Calculated properties

## gas-phase reaction Sn(NMe2)4 + H2O → Sn(NMe2)3(OH) + HNMe2
PBE0-D3(BJ) results
remark: not checked against measurements
molar enthalpy of reaction, Δ_rH_m, at 298 K: -23.0 kJ mol⁻¹
reaction entropy ΔSr (298 K, 1 bar): 51 J/(mol K)

## gas-phase reaction of Ru(C₆H₆) with HCl giving the oxidative-addition product RuH(C₆H₆)Cl
ωB97X-V results
q_Hirshfeld(Ru) in the first reactant: 0.20 e

## orthorhombic-phase Hf₀.₅Zr₀.₅O₂ layer contacted on both sides by tungsten (001), model's 20 W atoms bonded to 13 W in the electrode in a stack
PBEsol on r2SCAN geometries results
remark: atoms' shifts narrowly missed their lab check; one small model of the interface
initial-state ⟨ΔEB⟩ of W 4f referenced to the mean line inside the electrode: -0.12 eV
min. initial-state W 4f BE shift vs. the mean BE inside the electrode: -0.29 eV
maximum initial-state contribution to the W 4f binding-energy shift, measured from the mean line inside the electrode: 0.06 eV

## hexagonal Pd₅Sr (space group P6/mmm), (11-20) top surface, current in that plane and perpendicular to [0001], single crystal with fully diffuse surfaces
r2SCAN + a Boltzmann size-effect model results
remark: not checked against measurements; its bulk resistivity comes from a calculation that missed its lab check
line resistivity at 295 K (5 nm CD, aspect ratio 1): 42.7 micro-ohm cm
line resistivity at 295 K (10 nm CD, aspect ratio 1): 32.3 micro-ohm cm
line resistivity at 295 K (20 nm CD, aspect ratio 1): 27.0 micro-ohm cm